Simulation summary

ordered Mg<sub>0.5</sub>Zn<sub>0.5</sub>Se (P3m1), point defect Va<sub>Mg</sub>, in the growth that favours it most by r2SCAN+rVV10 with HSE06 band edges → formation energy with Fermi level in mid gap 1.54 eV
ordered TiRhSb<sub>0.5</sub>As<sub>0.5</sub> (Pm), point defect O<sub>As</sub>, site 1a at 0.25 0 0.24 by HSE → transition level above valence band (-1/-2) 0.78 eV, transition level below conduction band (-1/-2) 0.72 eV, transition level above valence band (-2/-3) 1.15 eV, transition level below conduction band (-2/-3) 0.35 eV